Q: What does PBEsol on rescaled r2SCAN geometries give for cleavage fracture on a (100) plane decorated with Sb_Cu substitutional defects in Cu (Fm-3m) (3.92 Sb atoms/nm² (1 per 4 primitive surface cells), charge-neutral supercell, cleaved between atomic layers 1.79 Å apart) (remark: the same calculation in r2SCAN missed its lab check)?
A: The change in relaxed work of separation per Sb atom (bulk-to-surface segregation energy, negative if embrittling) is -1.81 eV and the relative change in relaxed cleavage energy compared with the pristine crystal is -31.4 %.

Task: estimate the PBEsol result for cleavage fracture on a (110) plane decorated with Sb_Fe substitutional defects in Fe (Im-3m) (4.55 Sb atoms/nm² (1 per 4 primitive surface cells), charge-neutral supercell, cleaved between atomic layers 1.97 Å apart) (remark: this method missed its lab check).
Answer: change in relaxed work of separation per Sb atom (bulk-to-surface segregation energy, negative if embrittling) -2.58 eV and relative change in relaxed cleavage energy compared with the pristine crystal -32.0 %

Task: estimate the r2SCAN+rVV10 on r2SCAN geometries result for cleavage fracture on a (111) plane decorated with Sb_Si substitutional defects in Si (Fd-3m) (1.95 Sb atoms/nm² (1 per 4 primitive surface cells), charge-neutral supercell, cleaved between atomic layers 2.36 Å apart) (remark: not checked against measurements; may depend on the slab's thickness; less certain, as the guest may lift the face's reconstruction).
Answer: change in relaxed work of separation per Sb atom (bulk-to-surface segregation energy, negative if embrittling) -1.93 eV, relative change in relaxed cleavage energy compared with the pristine crystal -18.2 % and ideal work of separation to form two relaxed surfaces 2.70 J/m²